Ca$_{3}$Pd$_{6}$Sb$_{5}$ [Pmmn] by r2SCAN meta-GGA => K$_{0}$ 81 GPa
Fe$_{5}$Ni$_{3}$ [Cmmm] by r2SCAN meta-GGA => K$_{0}$ 180 GPa
MnFe$_{4}$Ga [P3m1] by r2SCAN meta-GGA => K$_{0}$ 134 GPa
GaAl$_{7}$O$_{12}$ [R$\bar{3}$] by r2SCAN meta-GGA => K$_{0}$ 254 GPa
Ca4Ni3(CN)2C [C2/m] by r2SCAN meta-GGA => K$_{0}$ 84 GPa
MnVOF$_{5}$·4H$_{2}$O [P2$_{1}$] by r2SCAN+U+rVV10 => K$_{0}$ 22 GPa
Ag$_{3}$TeSe$_{4}$ [Cmmm] by r2SCAN+rVV10 => K$_{0}$ 75 GPa
HfZr$_{8}$Nb$_{7}$C$_{16}$ [P$\bar{1}$] by r2SCAN meta-GGA => K$_{0}$ 267 GPa
Ag2BeSiTe4 [I-4] by r2SCAN meta-GGA => K$_{0}$ 50 GPa
TlYP2Se6 [P21] by r2SCAN meta-GGA => K$_{0}$ 24 GPa
SrLaO2(O2) [Amm2] by r2SCAN+rVV10 => K$_{0}$ 53 GPa
ScVO$_{3}$ [Pnma] by r2SCAN meta-GGA => K$_{0}$ 202 GPa
CuSi [Immm] by DFT (PBEsol) => K$_{0}$ 130 GPa
Hf2NbC2 [C2/c] by DFT (PBEsol) => K$_{0}$ 199 GPa
HgSn$_{3}$SbP [P2$_{1}$/m] by r2SCAN meta-GGA => K$_{0}$ 31 GPa
Mg2PdCd2 [I4/mmm] by r2SCAN meta-GGA => K$_{0}$ 65 GPa
MoCoP2 [P63/mmc] by r2SCAN meta-GGA => K$_{0}$ 220 GPa
BaNdMn2O5 [P4/mmm] by r2SCAN meta-GGA => K$_{0}$ 135 GPa
Ga2TeS2 [I41md] by r2SCAN+rVV10 => K$_{0}$ 33 GPa
MnNi$_{15}$Al$_{4}$ [P4/mmm] by r2SCAN meta-GGA => K$_{0}$ 198 GPa
BaPtSb [P-6m2] by r2SCAN+rVV10 => K$_{0}$ 67 GPa
CdI2-type zirconium(IV) telluride by r2SCAN+rVV10 => K$_{0}$ 27 GPa
InZr$_{2}$S$_{4}$ [P2/m] by r2SCAN meta-GGA => K$_{0}$ 36 GPa
YAg$_{3}$Cl$_{6}$ [R$\bar{3}$] by r2SCAN meta-GGA => K$_{0}$ 36 GPa
Hf$_{3}$ZrO$_{8}$ [P$\bar{4}$m2] by r2SCAN meta-GGA => K$_{0}$ 192 GPa
tavorite-type LiCr(PO$_{4}$)F by r2SCAN+U => K$_{0}$ 98 GPa
AgNpO$_{4}$ [P2$_{1}$/c] by r2SCAN meta-GGA => K$_{0}$ 69 GPa
Ti2Ni3Si [P63/mmc] by r2SCAN meta-GGA => K$_{0}$ 198 GPa
HfVO$_{4}$ [C2/m] by r2SCAN meta-GGA => K$_{0}$ 151 GPa
La10Sb3Te3 [P-62m] by r2SCAN+rVV10 => K$_{0}$ 59 GPa
2H-silver iron oxide [P6$_{3}$/mmc] by r2SCAN+U => K$_{0}$ 149 GPa
Hg$_{16}$Cd$_{15}$MoO$_{16}$Se$_{16}$ [P1] by r2SCAN meta-GGA => K$_{0}$ 56 GPa